Relaxed structures from a DFT study of a Si dangling bond (backed by three O) near the interface of SiO2 on Si(110)

They can include metastable forms and reference structures, such as a clean host or a free molecule. Learned potentials proposed many of the starting structures, and made any amorphous part.

A reaction's end (H8NO73Si152, net moment 1 μB), relaxed in r2SCAN:
234
Lattice="10.8886 0 0 0 11.5491 0 -0.1241 0.8352 31.0585" pbc="T T T"
Si 1.503 0.291 0.631
Si 1.504 4.065 0.558
Si 7.94 6.056 0.648
Si 7.919 2.133 0.655
Si 2.841 6.006 0.718
Si 1.426 7.869 0.664
Si 2.716 9.838 0.716
Si 6.616 0.184 0.845
Si 2.897 2.177 0.787
Si 8.053 9.899 0.829
Si 6.658 4.104 0.858
Si 6.665 8.009 0.859
Si 0.007 4.082 2.444
Si -0.002 0.263 2.495
Si 9.49 2.166 2.45
Si 9.501 6.01 2.452
Si 10.869 7.924 2.543
Si 9.527 9.874 2.633
Si 4.05 6.012 2.723
Si 3.978 9.854 2.704
Si 5.333 0.217 2.772
Si 4.045 2.178 2.798
Si 5.384 4.092 2.792
Si 5.365 7.964 2.78
Si 1.281 0.253 4.507
Si 8.167 2.166 4.461
Si 1.275 4.099 4.478
Si 8.173 6.016 4.462
Si 1.283 7.935 4.528
Si 6.807 0.241 4.582
Si 2.621 2.176 4.622
Si 6.825 4.096 4.602
Si 2.635 6.015 4.578
Si 6.815 7.944 4.602
Si 2.619 9.867 4.589
Si 8.167 9.87 4.567
Si 9.491 2.177 6.422
Si 10.839 4.104 6.429
Si 9.488 6.031 6.426
Si 5.414 0.257 6.484
Si 10.845 0.253 6.458
Si 4.05 2.188 6.493
Si 5.423 4.106 6.494
Si 4.051 6.029 6.468
Si 10.845 7.946 6.472
Si 5.416 7.952 6.497
Si 4.047 9.882 6.473
Si 9.499 9.878 6.495
Si 1.334 4.118 8.348
Si 1.342 0.267 8.372
Si 6.77 0.267 8.401
Si 2.694 2.193 8.407
Si 8.128 2.189 8.355
Si 6.775 4.117 8.408
Si 2.698 6.037 8.392
Si 8.125 6.042 8.358
Si 1.344 7.965 8.384
Si 6.769 7.969 8.419
Si 2.701 9.888 8.407
Si 8.127 9.889 8.406
Si 4.058 2.202 10.323
Si 9.508 2.199 10.267
Si -0.029 4.128 10.273
Si 5.417 4.124 10.327
Si 4.063 6.053 10.31
Si 9.505 6.058 10.27
Si -0.015 7.974 10.312
Si 5.42 7.976 10.349
Si 4.061 9.899 10.335
Si 9.515 9.899 10.304
Si -0.02 11.822 10.299
Si 5.416 11.823 10.324
Si 2.685 2.21 12.231
Si 8.148 2.205 12.192
Si 1.336 4.145 12.195
Si 6.795 4.138 12.231
Si 2.703 6.063 12.226
Si 8.15 6.065 12.198
Si 1.342 7.989 12.246
Si 8.164 9.906 12.229
Si 1.338 11.829 12.23
Si 6.796 11.824 12.226
Si 6.793 7.997 12.266
Si 2.702 9.909 12.265
Si 4.082 2.204 14.121
Si 9.531 2.211 14.092
Si -0.018 4.143 14.117
Si 5.422 4.134 14.146
Si 4.096 6.089 14.125
Si 9.511 6.08 14.112
Si 5.429 11.842 14.144
Si -0.013 7.995 14.182
Si 5.426 8.016 14.201
Si 4.049 9.927 14.214
Si 9.51 9.912 14.162
Si -0.012 11.835 14.163
Si 1.472 4.129 15.943
Si 8.217 2.22 16.023
Si 2.73 6.088 16.022
Si 8.084 6.078 15.981
Si 8.089 9.929 16.044
Si 2.782 2.187 16.064
Si 6.798 4.12 16.05
Si 1.319 7.992 16.142
Si 1.334 11.871 16.105
Si 6.789 11.876 16.059
Si 6.716 8.014 16.183
Si 2.683 9.923 16.169
Si 0.179 4.21 17.834
Si 9.513 5.961 17.796
Si 9.642 2.348 17.917
Si 9.429 9.978 17.941
Si 4.129 2.209 18.009
Si 5.47 4.133 18.003
Si 4.04 6.004 17.96
Si 10.698 7.983 17.988
Si -0.042 11.841 18.039
Si 5.457 11.817 18.001
Si 5.29 7.963 18.14
Si 3.99 9.994 18.159
O 8.61 2.78 19.146
O 8.615 5.541 19.135
H 3.23 2.223 19.206
O 0.997 4.355 19.284
O 3.113 5.955 19.329
O 8.531 10.08 19.342
O 6.424 11.722 19.348
O 6.383 4.16 19.396
O 0.849 11.63 19.423
O 6.098 7.695 19.589
O 3.119 10.287 19.559
Si 7.97 4.165 19.693
Si 1.9 5.348 20.188
Si 7.436 10.844 20.233
Si 0.278 7.931 20.27
Si 1.753 10.665 20.353
O 1.04 6.58 20.788
O 1.033 9.281 20.788
H 9.841 7.938 20.925
Si 6.108 8.204 21.106
O 6.676 9.721 21.131
O 8.291 4.147 21.264
O 8.118 11.874 21.292
O 2.479 4.511 21.445
O 4.627 8.249 21.787
O 1.934 11.447 21.764
O 6.964 7.226 22.106
O 4.948 4 22.334
O 3.115 2.094 22.363
Si 3.351 3.691 22.486
Si 8.743 4.625 22.71
Si 7.727 0.854 22.752
O 6.622 2.027 22.775
O 9.191 6.187 22.813
Si 2.097 0.981 22.94
O 9.982 3.743 23.239
Si 6.094 3.445 23.337
Si 8.092 7.286 23.277
O 0.727 1.697 23.446
Si 4.434 8.346 23.386
O 8.404 8.892 23.451
O 9.043 1.295 23.556
O 7.379 4.392 23.591
O 7.02 11.225 23.603
O 3.187 9.279 23.773
Si 10.226 2.315 23.957
O 2.937 4.042 24.029
O 4.125 6.866 23.989
H 0.401 9.6 23.975
O 5.79 8.975 24.055
Si 7.209 9.737 24.168
O 2.706 11.777 24.254
O 5.354 3.25 24.79
O 7.792 6.869 24.834
O 0.806 9.951 24.772
Si 2.393 10.268 24.777
H 6.199 0.921 25.309
Si 3.898 3.783 25.309
Si 3.57 6.665 25.503
O 10.108 2.544 25.568
O 1.967 6.896 25.585
O 7.579 9.977 25.742
O 10.245 7.133 25.908
O 9.007 4.875 26.127
O 4.003 5.208 26.068
Si 8.766 6.479 26.078
N 6.354 0.87 26.317
O 3.316 2.635 26.275
O 2.902 10.071 26.31
O 4.297 7.809 26.37
H 7.081 1.567 26.574
Si 9.461 3.453 26.741
Si 0.777 7.03 26.675
H 5.492 1.201 26.761
Si 6.743 10.723 26.881
Si 3.993 9.196 27.123
O 5.314 10.119 27.104
O 8.122 2.767 27.407
O 8.078 7.049 27.421
O 1.381 1.297 27.551
O 1.02 8.308 27.62
Si 2.653 2.274 27.704
O 0.852 5.765 27.658
O 10.463 3.592 27.997
O 7.52 10.925 28.243
O 2.18 3.638 28.428
O 9.885 12.029 28.362
O 9.698 9.423 28.486
O 3.773 1.471 28.568
Si 0.796 4.47 28.6
O 7.367 4.932 28.664
O 3.758 8.803 28.667
Si 0.572 12.111 28.746
O 5.934 2.787 28.818
Si 7.449 3.346 28.801
Si 7.375 6.535 28.784
O 5.855 7.099 28.845
Si 0.382 9.16 28.824
O 1.133 10.597 28.877
Si 8.979 10.803 28.923
Si 4.795 2.038 29.703
Si 4.717 7.928 29.665
O 8.299 2.9 30.1
O 0.573 4.842 30.146
O 8.256 6.961 30.078
O 0.72 1.321 30.161
O 0.504 8.476 30.273
O 5.521 0.868 30.537
O 3.757 6.917 30.472
O 8.858 10.863 30.513
O 5.499 8.96 30.623
H 3.527 10.686 30.625
O 3.967 3.014 30.672
H 5.598 4.976 30.762

A reaction's end (H8NO73Si152, net moment 1 μB), relaxed in r2SCAN:
234
Lattice="10.8886 0 0 0 11.5491 0 -0.1241 0.8352 31.0585" pbc="T T T"
Si 1.513 4.077 0.55
Si 1.531 0.316 0.637
Si 7.937 2.154 0.647
Si 7.958 6.094 0.638
Si 1.445 7.89 0.631
Si 2.852 6.022 0.708
Si 2.737 9.86 0.702
Si 6.628 0.212 0.831
Si 2.921 2.204 0.794
Si 6.686 4.133 0.847
Si 8.063 9.925 0.791
Si 6.672 8.036 0.851
Si 9.507 2.19 2.447
Si 0.021 4.109 2.439
Si 9.52 6.04 2.444
Si 0.015 0.288 2.493
Si 0 7.956 2.52
Si 9.538 9.9 2.608
Si 4.066 6.038 2.715
Si 3.993 9.88 2.696
Si 5.35 0.243 2.764
Si 4.07 2.209 2.804
Si 5.41 4.124 2.782
Si 5.379 7.991 2.777
Si 1.294 0.276 4.506
Si 8.183 2.189 4.455
Si 1.286 4.122 4.474
Si 8.192 6.041 4.454
Si 1.295 7.961 4.514
Si 6.819 0.262 4.576
Si 2.637 2.202 4.619
Si 6.841 4.12 4.598
Si 2.65 6.04 4.567
Si 6.829 7.966 4.596
Si 2.634 9.892 4.579
Si 8.184 9.893 4.55
Si 9.498 2.191 6.42
Si 10.848 4.121 6.424
Si 9.498 6.047 6.424
Si 5.423 0.27 6.475
Si 10.855 0.27 6.453
Si 4.057 2.198 6.493
Si 5.432 4.119 6.486
Si 4.057 6.039 6.463
Si 5.424 7.965 6.489
Si 10.856 7.965 6.46
Si 4.054 9.892 6.468
Si 9.507 9.892 6.485
Si 1.344 0.268 8.375
Si 6.771 0.268 8.399
Si 2.7 2.196 8.406
Si 8.132 2.193 8.351
Si 1.336 4.119 8.351
Si 6.775 4.119 8.408
Si 2.703 6.041 8.386
Si 8.13 6.047 8.354
Si 1.345 7.966 8.38
Si 6.769 7.969 8.418
Si 2.705 9.892 8.402
Si 8.131 9.892 8.395
Si 4.053 2.194 10.328
Si 9.501 2.191 10.271
Si -0.032 4.122 10.273
Si 5.415 4.12 10.328
Si 4.057 6.045 10.314
Si 9.499 6.049 10.272
Si -0.019 7.968 10.308
Si 5.417 7.97 10.348
Si 4.054 9.891 10.339
Si 9.507 9.889 10.305
Si -0.025 11.815 10.298
Si 5.413 11.817 10.321
Si 2.675 2.193 12.233
Si 8.139 2.189 12.195
Si 1.326 4.127 12.201
Si 6.785 4.121 12.238
Si 2.694 6.048 12.227
Si 8.143 6.05 12.201
Si 8.155 9.891 12.231
Si 1.325 11.81 12.235
Si 6.785 11.805 12.229
Si 1.331 7.971 12.252
Si 6.782 7.979 12.274
Si 2.694 9.894 12.269
Si 4.066 2.177 14.126
Si 9.515 2.186 14.098
Si -0.032 4.118 14.122
Si 4.08 6.064 14.131
Si 9.496 6.056 14.119
Si 5.414 11.815 14.143
Si 5.407 4.107 14.151
Si -0.023 7.971 14.189
Si 5.413 7.99 14.209
Si 4.033 9.899 14.222
Si 9.495 9.886 14.167
Si -0.026 11.81 14.167
Si 1.455 4.1 15.95
Si 8.2 2.193 16.027
Si 8.064 6.048 15.981
Si 2.711 6.06 16.024
Si 8.075 9.901 16.049
Si 2.768 2.159 16.069
Si 6.776 4.09 16.059
Si 1.321 11.843 16.109
Si 6.776 11.847 16.055
Si 1.3 7.963 16.155
Si 6.7 7.985 16.193
Si 2.67 9.894 16.18
Si 0.16 4.184 17.842
Si 9.494 5.935 17.796
Si 9.623 2.321 17.926
Si 9.421 9.953 17.947
Si 4.114 2.177 18.015
Si 5.446 4.109 18.017
Si 4.019 5.983 17.965
Si 10.678 7.952 18.002
Si -0.051 11.816 18.046
Si 5.455 11.794 18.003
Si 5.277 7.934 18.162
Si 3.987 9.973 18.171
O 8.581 2.762 19.132
O 8.58 5.518 19.115
H 3.207 2.182 19.203
O 0.984 4.325 19.28
O 3.067 5.953 19.308
O 8.534 10.072 19.338
O 6.441 11.713 19.322
O 6.361 4.134 19.398
O 0.852 11.606 19.411
O 6.076 7.652 19.596
O 3.125 10.288 19.557
Si 7.95 4.144 19.704
Si 1.88 5.325 20.195
Si 7.44 10.84 20.242
Si 0.259 7.91 20.294
Si 1.754 10.649 20.363
O 1.049 9.251 20.747
O 1.001 6.545 20.786
H 9.819 7.941 20.932
Si 6.11 8.181 21.119
O 6.658 9.702 21.082
O 8.296 4.139 21.257
O 8.117 11.879 21.281
O 2.486 4.495 21.429
O 4.636 8.224 21.805
O 1.933 11.433 21.757
O 6.991 7.206 22.085
O 3.077 2.083 22.344
O 4.943 3.962 22.317
Si 3.347 3.671 22.485
O 6.614 2.002 22.744
Si 8.732 4.603 22.72
Si 7.702 0.814 22.77
O 9.19 6.16 22.816
Si 2.081 0.962 22.947
O 9.968 3.706 23.227
Si 6.084 3.402 23.336
Si 8.102 7.276 23.283
Si 4.456 8.326 23.413
O 0.701 1.656 23.453
O 8.413 8.866 23.46
O 6.999 11.137 23.511
O 9.023 1.26 23.568
O 7.365 4.362 23.581
O 3.232 9.287 23.788
Si 10.201 2.284 23.962
O 2.925 4.034 24.017
O 4.104 6.846 23.992
O 5.824 8.906 24.077
Si 7.228 9.718 24.208
O 2.712 11.784 24.256
O 0.895 9.853 24.694
O 5.334 3.246 24.777
O 7.787 6.837 24.831
Si 2.452 10.27 24.801
H 0.223 10.297 25.226
Si 3.887 3.769 25.301
Si 3.55 6.641 25.506
O 10.106 2.538 25.571
O 1.945 6.857 25.583
H 5.434 0.957 25.68
O 7.608 9.985 25.753
O 10.236 7.155 25.917
H 9.893 11.339 25.907
O 9.026 4.881 26.122
O 3.987 5.187 26.07
Si 8.767 6.481 26.074
N 6.218 0.815 26.293
O 3.273 2.637 26.259
O 3.013 10.109 26.322
H 6.753 1.653 26.443
O 4.263 7.765 26.392
Si 9.462 3.455 26.742
Si 0.771 7.059 26.672
Si 6.714 10.86 26.821
Si 4.07 9.182 27.131
O 5.458 9.941 27.166
O 8.137 2.798 27.432
O 8.084 7.054 27.42
O 1.386 1.329 27.57
O 1.027 8.374 27.574
Si 2.663 2.306 27.707
O 0.833 5.844 27.726
O 10.491 3.614 27.98
O 7.55 11.01 28.191
O 2.194 3.685 28.422
O 9.913 12.075 28.388
O 9.721 9.469 28.466
O 3.741 1.523 28.625
Si 0.803 4.501 28.593
O 7.446 4.96 28.741
O 3.752 8.787 28.676
Si 7.473 3.364 28.808
Si 7.405 6.56 28.791
Si 0.399 9.199 28.801
Si 0.592 12.146 28.767
O 5.938 2.891 28.887
O 5.875 7.09 28.88
O 1.156 10.632 28.905
Si 8.968 10.846 28.879
Si 4.808 2.082 29.698
Si 4.727 7.934 29.659
O 8.325 2.895 30.115
O 8.281 7.03 30.086
O 0.738 1.355 30.188
O 0.574 4.836 30.16
O 0.528 8.491 30.248
O 5.525 0.907 30.545
O 3.78 6.915 30.487
O 8.86 10.87 30.487
O 5.489 8.967 30.642
H 3.56 10.717 30.623
O 4.001 3.05 30.714
H 5.606 5.011 30.774

A reaction's end (H8NO73Si152, net moment 1 μB), relaxed in r2SCAN:
234
Lattice="10.8886 0 0 0 11.5491 0 -0.1241 0.8352 31.0585" pbc="T T T"
Si 1.507 0.293 0.629
Si 1.51 4.066 0.559
Si 7.945 6.06 0.648
Si 7.924 2.137 0.651
Si 2.847 6.009 0.715
Si 1.43 7.871 0.667
Si 2.72 9.84 0.715
Si 6.622 0.188 0.842
Si 2.903 2.178 0.784
Si 8.057 9.902 0.827
Si 6.662 4.108 0.856
Si 6.669 8.013 0.857
Si 9.495 2.169 2.447
Si 0.013 4.085 2.444
Si 0.002 0.266 2.493
Si 9.506 6.013 2.451
Si 10.874 7.927 2.545
Si 9.532 9.877 2.631
Si 4.055 6.014 2.72
Si 3.982 9.856 2.702
Si 5.338 0.219 2.769
Si 4.05 2.18 2.796
Si 5.389 4.095 2.79
Si 5.37 7.966 2.779
Si 1.286 0.256 4.505
Si 8.172 2.168 4.458
Si 1.28 4.101 4.476
Si 8.177 6.018 4.461
Si 1.288 7.938 4.527
Si 6.811 0.244 4.58
Si 2.626 2.179 4.62
Si 6.83 4.098 4.601
Si 2.64 6.018 4.576
Si 6.82 7.946 4.6
Si 2.623 9.87 4.587
Si 8.171 9.872 4.565
Si 9.495 2.18 6.42
Si 10.844 4.106 6.427
Si 9.492 6.033 6.425
Si 5.419 0.259 6.482
Si 10.85 0.256 6.456
Si 4.054 2.191 6.491
Si 5.428 4.108 6.493
Si 4.056 6.031 6.466
Si 10.85 7.949 6.471
Si 5.42 7.954 6.495
Si 4.051 9.884 6.471
Si 9.503 9.881 6.493
Si 1.339 4.12 8.347
Si 1.347 0.268 8.37
Si 6.775 0.269 8.399
Si 2.698 2.194 8.405
Si 8.132 2.191 8.353
Si 6.779 4.119 8.406
Si 2.702 6.039 8.389
Si 8.129 6.044 8.357
Si 1.349 7.966 8.382
Si 6.774 7.97 8.417
Si 2.705 9.89 8.405
Si 8.131 9.891 8.404
Si 4.062 2.203 10.321
Si 9.512 2.2 10.265
Si -0.025 4.129 10.271
Si 5.421 4.125 10.325
Si 4.067 6.054 10.308
Si 9.509 6.059 10.268
Si -0.011 7.976 10.311
Si 5.424 7.977 10.347
Si 4.065 9.901 10.332
Si 9.519 9.9 10.303
Si -0.016 11.824 10.297
Si 5.42 11.825 10.322
Si 2.689 2.211 12.229
Si 8.151 2.206 12.19
Si 1.34 4.146 12.193
Si 6.799 4.139 12.229
Si 2.707 6.064 12.224
Si 8.154 6.066 12.196
Si 1.346 7.99 12.244
Si 8.167 9.907 12.227
Si 1.342 11.83 12.228
Si 6.8 11.825 12.224
Si 6.797 7.998 12.265
Si 2.706 9.91 12.263
Si 4.084 2.204 14.12
Si 9.534 2.212 14.089
Si -0.015 4.144 14.114
Si 5.425 4.134 14.145
Si 4.099 6.09 14.124
Si 9.514 6.081 14.111
Si 5.433 11.842 14.142
Si -0.009 7.995 14.181
Si 5.429 8.017 14.2
Si 4.052 9.927 14.212
Si 9.513 9.912 14.16
Si -0.01 11.836 14.16
Si 1.474 4.13 15.941
Si 8.222 2.222 16.02
Si 6.801 4.12 16.049
Si 2.732 6.088 16.022
Si 8.086 6.078 15.979
Si 8.093 9.93 16.044
Si 2.784 2.187 16.062
Si 1.32 7.992 16.142
Si 1.335 11.871 16.103
Si 6.795 11.877 16.055
Si 6.72 8.014 16.182
Si 2.684 9.923 16.165
Si 0.18 4.211 17.832
Si 9.514 5.961 17.796
Si 9.644 2.348 17.916
Si 9.43 9.978 17.943
Si 4.132 2.209 18.007
Si 5.471 4.134 18.002
Si 4.041 6.005 17.96
Si 10.699 7.983 17.99
Si -0.039 11.841 18.039
Si 5.463 11.82 17.995
Si 5.29 7.964 18.139
Si 3.995 9.998 18.15
O 8.61 2.78 19.143
O 8.616 5.542 19.135
H 3.234 2.22 19.204
O 0.998 4.357 19.282
O 3.115 5.955 19.329
O 8.53 10.08 19.342
O 6.423 11.721 19.346
O 6.384 4.16 19.396
O 0.857 11.634 19.419
O 6.089 7.698 19.593
O 3.134 10.301 19.551
Si 7.972 4.164 19.692
Si 1.9 5.349 20.188
Si 7.435 10.844 20.233
Si 0.286 7.937 20.272
Si 1.766 10.67 20.348
O 1.04 6.58 20.788
O 1.057 9.281 20.77
H 9.851 7.954 20.93
Si 6.096 8.21 21.109
O 6.674 9.723 21.134
O 8.294 4.145 21.263
O 8.114 11.878 21.291
O 2.475 4.51 21.445
O 4.614 8.263 21.788
O 1.958 11.457 21.752
O 6.944 7.226 22.113
O 4.946 4.01 22.334
O 3.122 2.098 22.376
Si 3.349 3.695 22.488
Si 7.724 0.862 22.749
Si 8.743 4.629 22.708
O 6.614 2.032 22.769
O 9.182 6.194 22.806
Si 2.097 0.981 22.938
O 9.985 3.756 23.243
Si 6.092 3.45 23.335
Si 8.08 7.288 23.275
O 0.727 1.706 23.432
Si 4.418 8.355 23.387
O 8.389 8.891 23.451
O 9.035 1.315 23.552
O 7.379 4.395 23.59
O 7.018 11.234 23.604
O 3.156 9.264 23.783
Si 10.229 2.321 23.951
O 2.934 4.053 24.03
O 4.124 6.87 23.989
O 5.771 8.994 24.055
Si 7.198 9.744 24.165
O 2.701 11.785 24.26
H 0.381 9.239 24.479
O 0.773 10.089 24.684
O 5.353 3.258 24.79
O 7.797 6.869 24.838
Si 2.376 10.278 24.773
H 6.206 0.925 25.303
Si 3.896 3.789 25.308
Si 3.576 6.671 25.505
O 10.116 2.548 25.565
O 1.97 6.916 25.592
O 7.571 9.977 25.74
O 10.258 7.151 25.901
O 9.032 4.886 26.131
O 3.997 5.213 26.071
Si 8.776 6.486 26.077
N 6.358 0.877 26.312
O 3.316 2.639 26.273
O 2.895 10.057 26.303
O 4.31 7.81 26.371
H 7.087 1.573 26.568
Si 9.471 3.455 26.739
Si 0.784 7.021 26.689
H 5.496 1.21 26.754
Si 6.74 10.73 26.877
Si 3.996 9.2 27.119
O 5.307 10.136 27.101
O 8.124 2.777 27.399
O 8.096 7.056 27.423
O 1.387 1.294 27.55
O 1.016 8.303 27.63
Si 2.659 2.271 27.702
O 0.853 5.751 27.656
O 10.467 3.582 28
O 7.521 10.928 28.239
O 2.185 3.632 28.432
O 9.887 12.03 28.358
O 9.697 9.425 28.484
O 3.782 1.47 28.563
Si 0.8 4.458 28.605
O 7.371 4.94 28.658
O 3.763 8.805 28.663
Si 0.574 12.112 28.745
O 5.938 2.794 28.814
Si 7.452 3.353 28.796
Si 7.384 6.542 28.783
O 5.864 7.108 28.841
Si 0.379 9.161 28.832
O 1.133 10.597 28.878
Si 8.979 10.807 28.92
Si 4.802 2.039 29.698
Si 4.723 7.933 29.662
O 8.303 2.907 30.095
O 0.576 4.841 30.148
O 8.264 6.964 30.078
O 0.722 1.322 30.159
O 0.499 8.478 30.279
O 5.53 0.871 30.531
O 3.763 6.92 30.468
O 8.86 10.867 30.509
O 5.503 8.965 30.621
H 3.53 10.687 30.622
O 3.971 3.013 30.668
H 5.602 4.981 30.759

A reaction's end (H8NO73Si152, net moment 1 μB), relaxed in r2SCAN:
234
Lattice="10.8886 0 0 0 11.5491 0 -0.1241 0.8352 31.0585" pbc="T T T"
Si 1.527 0.32 0.637
Si 1.526 4.087 0.561
Si 7.943 2.165 0.66
Si 2.865 6.032 0.716
Si 7.964 6.103 0.657
Si 1.451 7.897 0.655
Si 2.74 9.867 0.713
Si 6.638 0.219 0.845
Si 2.923 2.204 0.798
Si 8.075 9.934 0.801
Si 6.691 4.142 0.863
Si 6.68 8.047 0.864
Si 0.021 0.295 2.503
Si 9.514 2.199 2.459
Si 0.03 4.117 2.451
Si 9.527 6.048 2.461
Si 0.007 7.962 2.542
Si 9.546 9.907 2.62
Si 4.074 6.046 2.727
Si 3.998 9.888 2.707
Si 5.356 0.251 2.775
Si 4.071 2.213 2.812
Si 5.413 4.129 2.795
Si 5.386 8.001 2.789
Si 1.3 0.283 4.517
Si 8.189 2.196 4.468
Si 1.293 4.129 4.487
Si 8.197 6.047 4.469
Si 1.302 7.968 4.532
Si 6.825 0.27 4.588
Si 2.643 2.208 4.631
Si 6.845 4.126 4.611
Si 2.657 6.047 4.579
Si 6.835 7.973 4.609
Si 2.641 9.9 4.592
Si 8.19 9.9 4.562
Si 9.504 2.197 6.433
Si 10.854 4.127 6.436
Si 9.503 6.053 6.439
Si 5.429 0.277 6.488
Si 10.86 0.277 6.465
Si 4.063 2.204 6.505
Si 5.438 4.125 6.5
Si 4.063 6.045 6.476
Si 5.43 7.972 6.502
Si 10.861 7.971 6.476
Si 4.06 9.899 6.482
Si 9.512 9.899 6.498
Si 1.349 0.274 8.388
Si 6.776 0.274 8.413
Si 2.706 2.202 8.419
Si 8.138 2.199 8.365
Si 1.341 4.125 8.365
Si 6.78 4.125 8.422
Si 2.709 6.047 8.399
Si 8.136 6.053 8.369
Si 1.35 7.971 8.395
Si 6.774 7.974 8.432
Si 2.711 9.898 8.415
Si 8.136 9.898 8.409
Si 4.058 2.199 10.342
Si 9.506 2.196 10.285
Si -0.026 4.127 10.287
Si 5.42 4.125 10.342
Si 4.062 6.05 10.327
Si 9.504 6.054 10.287
Si -0.014 7.973 10.323
Si 9.512 9.895 10.318
Si -0.02 11.82 10.311
Si 5.418 11.822 10.335
Si 5.422 7.976 10.362
Si 4.059 9.897 10.353
Si 2.68 2.198 12.248
Si 8.144 2.193 12.209
Si 1.33 4.132 12.216
Si 2.698 6.053 12.24
Si 8.148 6.055 12.216
Si 8.161 9.896 12.245
Si 1.33 11.815 12.249
Si 6.79 11.81 12.243
Si 6.791 4.125 12.252
Si 1.336 7.976 12.266
Si 6.787 7.984 12.289
Si 2.699 9.899 12.283
Si 4.071 2.182 14.14
Si 9.519 2.19 14.113
Si -0.027 4.122 14.137
Si 4.085 6.067 14.143
Si 9.5 6.059 14.135
Si 5.412 4.112 14.165
Si -0.02 7.975 14.203
Si 5.418 7.994 14.224
Si 4.038 9.903 14.236
Si 9.499 9.89 14.182
Si -0.021 11.815 14.18
Si 5.419 11.82 14.157
Si 8.202 2.197 16.041
Si 1.46 4.103 15.965
Si 2.717 6.062 16.036
Si 8.067 6.052 15.998
Si 2.775 2.163 16.084
Si 6.779 4.094 16.075
Si 8.077 9.905 16.064
Si 1.328 11.848 16.122
Si 6.777 11.851 16.071
Si 1.305 7.965 16.167
Si 6.703 7.989 16.21
Si 2.673 9.897 16.193
Si 9.498 5.939 17.813
Si 9.627 2.326 17.939
Si 0.165 4.188 17.858
Si 4.12 2.179 18.034
Si 5.451 4.112 18.035
Si 4.022 5.986 17.978
Si 10.683 7.957 18.012
Si 9.426 9.96 17.959
Si 5.456 11.792 18.021
Si -0.047 11.822 18.055
Si 5.279 7.936 18.179
Si 3.985 9.973 18.188
O 8.586 2.765 19.147
O 8.589 5.521 19.135
H 3.21 2.186 19.219
O 0.987 4.331 19.297
O 3.068 5.961 19.319
O 6.444 11.7 19.336
O 6.368 4.14 19.416
O 8.551 10.082 19.356
O 0.85 11.609 19.423
O 6.073 7.65 19.616
O 3.115 10.283 19.571
Si 7.957 4.147 19.723
Si 1.884 5.331 20.209
Si 0.259 7.914 20.302
Si 7.451 10.84 20.26
Si 1.749 10.653 20.379
O 1.006 6.553 20.801
O 1.039 9.257 20.772
H 9.817 7.937 20.939
Si 6.108 8.181 21.139
O 6.69 9.688 21.102
O 8.305 4.136 21.276
O 8.115 11.889 21.296
O 2.495 4.506 21.443
O 4.63 8.246 21.815
O 1.922 11.442 21.77
H 4.736 11.44 21.843
O 6.971 7.197 22.116
O 3.083 2.09 22.35
O 4.95 3.966 22.334
Si 3.353 3.677 22.498
Si 8.739 4.601 22.74
Si 7.713 0.821 22.79
O 6.619 2.005 22.777
O 9.187 6.163 22.831
Si 2.086 0.972 22.96
O 9.975 3.715 23.256
Si 8.088 7.265 23.306
Si 6.088 3.409 23.359
Si 4.446 8.343 23.424
O 0.72 1.683 23.465
O 8.412 8.853 23.486
O 7.021 11.137 23.529
O 9.037 1.269 23.575
O 7.37 4.369 23.6
O 3.195 9.274 23.805
Si 10.213 2.285 23.985
O 2.926 4.039 24.028
O 4.107 6.857 24.003
O 5.813 8.926 24.084
Si 7.228 9.719 24.229
O 2.731 11.79 24.262
H 0.383 9.268 24.678
O 0.817 10.123 24.709
O 5.335 3.268 24.8
Si 2.422 10.289 24.803
O 7.793 6.828 24.859
Si 3.882 3.781 25.318
Si 3.559 6.662 25.52
O 10.116 2.539 25.591
O 1.953 6.913 25.596
H 5.484 1.017 25.705
O 7.597 9.971 25.776
O 10.259 7.178 25.918
O 3.965 5.202 26.085
Si 8.788 6.488 26.094
O 9.073 4.894 26.152
N 6.283 0.849 26.29
O 3.275 2.647 26.277
O 2.953 10.07 26.325
O 4.289 7.778 26.403
H 6.833 1.674 26.451
Si 0.784 7.045 26.705
Si 9.48 3.454 26.763
Si 6.718 10.879 26.826
Si 4.059 9.2 27.13
O 5.408 10.024 27.133
O 8.142 2.818 27.445
O 8.119 7.064 27.443
O 1.399 1.319 27.582
O 1.026 8.339 27.63
Si 2.673 2.293 27.723
O 0.85 5.796 27.703
O 10.5 3.59 28.012
O 7.536 10.984 28.212
O 9.909 12.063 28.378
O 2.206 3.665 28.458
O 9.714 9.457 28.491
O 3.761 1.513 28.631
Si 0.816 4.478 28.613
O 3.768 8.805 28.68
Si 7.477 3.378 28.822
O 7.443 4.974 28.752
Si 7.42 6.574 28.807
Si 0.389 9.195 28.832
Si 0.585 12.136 28.766
O 5.945 2.899 28.902
O 5.894 7.117 28.887
O 1.151 10.624 28.924
Si 8.965 10.841 28.884
Si 4.819 2.08 29.709
Si 4.739 7.952 29.666
O 8.331 2.912 30.128
O 8.294 7.034 30.106
O 0.728 1.348 30.19
O 0.586 4.854 30.169
O 0.516 8.496 30.283
O 3.789 6.931 30.491
O 8.866 10.884 30.494
O 5.54 0.909 30.557
H 3.563 10.721 30.634
O 4.007 3.045 30.724
O 5.496 8.982 30.655
H 5.61 5.021 30.788
